First-principles data

Within r2SCAN meta-GGA, the rhombohedral Nb7Mn6(10-11) surface (space group R-3m) (d_slab = 12.6 Å) is found to have a work function of 4.14 eV.
Within vdW-DF3-opt1, the rhombohedral Rh3Al4(10-11) surface (space group R-3m) (d_slab = 10.7 Å) is found to have a work function of 4.34 eV.
Within DFT-LDA, the monoclinic La3Au2Si4(001) surface (space group C2/m) (d_slab = 8.3 Å) is found to have a work function of 4.11 eV.
the rhombohedral VMo4(0001) surface (space group R-3m) (d_slab = 8.9 Å) was studied in r²SCAN+SOC, where its work function equals 3.95 eV.
Within DFT-LDA, the orthorhombic CaMgGe(100) surface (space group Pnma) (d_slab = 14.8 Å) (remark: doubtful) is found to have a work function of 1.63 eV.
the rhombohedral MgScS2(11-20) surface (space group R-3m) (d_slab = 5.4 Å) was studied in HSE06 hybrid DFT, where its work function equals 2.82 eV.
Within DFT (PBEsol), a neutral vacancy on the hafnium sublattice (next to 3 Se and 3 Te) in a sheet of Hf2TiSe4Te2 (27-atom simulation cell) (remark: doubtful) is found to have a work function of 5.30 eV.
Within TASK, the orthorhombic VW2Si6(001) surface (space group C222) (d_slab = 19.3 Å) is found to have a work function of 3.91 eV.